r²SCAN+rVV10 run on Ir(111) with 3.9 Cl/nm² on the terrace, etch step *IrCl3 + *Cl → IrCl4(g) (the Ir is an adatom, and takes Cl from the terrace), 1.02 nm² cell finished: Bader charge on the reacting Cl atom in the transition state = -0.36 e
r²SCAN ΔSCF on r²SCAN+rVV10 geometries run on hydroxylated alpha-phase Al2O3 (0001) with 15.3 × 10¹⁴ bridging OH groups per cm², Al atom (in C2H6Al; bonded to 2 C, and to 2 O of the surface) of the adsorbed product of the step O-SiMe3* + Al2Me6 → O-Al2Me5* + SiMe4 (earlier: SiMe3(NMe2) binds at O-H and loses NMe2 as HNMe2), coverage 0.73 per nm² (remark: its lab check passed, but had no case like this; its calibration, in a metal, may not carry over; the product may have lower forms) finished: BE(Al 2p3/2) relative to E_vac of the surface prior to adsorption (single-line experimental calibration) = 77.40 eV
PBE0-D3(BJ) run on gaseous Ge2H6 finished: molecular dipole = 0.00 D, energy of the highest-lying occupied molecular orbital = -8.16 eV, calculated E_gap (HOMO-LUMO) = 7.85 eV, vibrational zero-point energy = 121.1 kJ/mol, standard molar entropy S°_m(298 K) = 299 J/(mol K), calculated harmonic wavenumber of the strongest IR absorption band = 2154 cm^-1
r²SCAN+rVV10 run on amorphous HfO2 with 6.7 OH per 100 Å² of surface, reaction MoO2Cl2 → MoO2Cl* + Cl* at a full inhibitor layer of butanethiol (bound by BuSH + OH* → C4H9S* + H2O; 3.3 per nm²), 1.19 nm² cell (remark: not checked against measurements; one patch of a glass that a learned potential made) finished: ΔEr for forming the adsorbed products from the non-interacting reactants = -0.75 eV
rev-vdW-DF2//r²SCAN+rVV10 run on amorphous form of HfF4, reaction Hf* + F* + Zn(C2H5)2(g) → Hf(C2H5)* + ZnF(C2H5)(g) at a top Hf atom (originally bonded to 6 F), 1.39 nm² cell (remark: not checked against measurements; one site of one small amorphous model) finished: reaction energy of the ligand's uptake = 0.99 eV
DFT (r2SCAN) run on amorphous multicomponent oxide with In, Ga and Zn cations in a mole ratio of 2:1:3, O atom (bonded to 1 In, 1 Ga and 1 Zn; 3.30 Å from the defect) at an O vacancy holding one H (charge -1; as H on metal; the missing O was bonded to 1 In and 2 Zn; nearest metals Zn at 1.9 Å, Zn at 2.2 Å, In at 2.4 Å, In at 2.8 Å and Zn at 3.1 Å) (remark: not checked against measurements; a learned potential made the glass; it may ionize in a larger cell; metals trap two of the electrons, and in HSE06 such forms are almost never as stable as charge +1; without the cell's charged background, about 0.2 eV higher per unit of positive charge; with the core hole its sign may differ) finished: O 1s binding energy shift without final-state effects, relative to the O average in the defect-free film = -0.56 eV, initial-state O 1s core-level binding energy shift relative to the same atom in the defect-free structure = -0.33 eV
RPBE at r²SCAN's lattice run on silicon, carbon at a substitutional site next to bismuth at a substitutional site, charge -1, Cs but nearly C3v symmetry, local vibrational mode: the 2nd highest of 2 finished: ω_harm (64-site cell, 1 k-point) = 687 cm^-1
r²SCAN-D4//ωB97X-D3(BJ) run on gas-phase dissociation EtNH2 → NHEt + H, parent molecule: ethylamine (remark: not checked against measurements) finished: bond dissociation energy at 0 K = 3.97 eV
DFT (r2SCAN) run on C at the Σ11 (332)[1-10] symmetric tilt grain boundary in bcc Mo, one solute atom per 0.93 nm² (remark: only its sign was checked against measurements) finished: solute-induced change in the work of separation per solute atom in the Rice-Wang model, lowest-energy site on either fracture surface (negative = embrittling) = 0.69 eV, change in ideal work of separation per area, solute in its most stable free-surface site on either side = 0.12 J/m^2
DFT-PBEsol run on wurtzite AlN with Mg on 12.5% of the cation sites and compensating vacancies on 4.17% of the N sites, stress-free, one quasi-random Al42Mg6N46 cell, single domain (remark: not checked against measurements) finished: stress-form piezoelectric constant (e33) = 1.78 C/m², stress-form piezoelectric constant (e31) = -0.63 C/m², stress-form piezoelectric constant (e15) = -0.38 C/m², effective e31 of a clamped film = -1.28 C/m²
r²SCAN+rVV10 run on bare TiN(100), HfCl4 adsorbed on a full inhibitor layer of butanethiol (bound by BuSH → C4H9S* + ½ H2; 5.6 per nm²), less one molecule per cell,, 1.78 nm² cell (remark: not checked against measurements; the reference layer relaxed to a lower form) finished: E_ads of the molecule (negative = bound) = -0.34 eV
DFT (r2SCAN) run on underdense amorphous InGaZnO4 of density 5.24 g/cm³, O atom (bonded to 2 In and 2 Ga; to 2 In and 1 Ga without the defect; 3.88 Å from the defect) at an O vacancy holding one H (charge -1; as H on metal; the missing O was bonded to 1 Ga and 2 Zn; nearest metals Zn at 1.3 Å, Zn at 1.6 Å, Ga at 1.7 Å, In at 3.1 Å and Zn at 3.5 Å) (remark: not checked against measurements; a learned potential made the glass; metals trap two of the electrons, and in HSE06 such forms are almost never as stable as charge +1; without the cell's charged background, about 0.2 eV higher per unit of positive charge; with the core hole its sign may differ) finished: O 1s binding energy shift without final-state effects, relative to the O average in the defect-free film = 0.01 eV, initial-state O 1s core-level binding energy shift relative to the same atom in the defect-free structure = 0.09 eV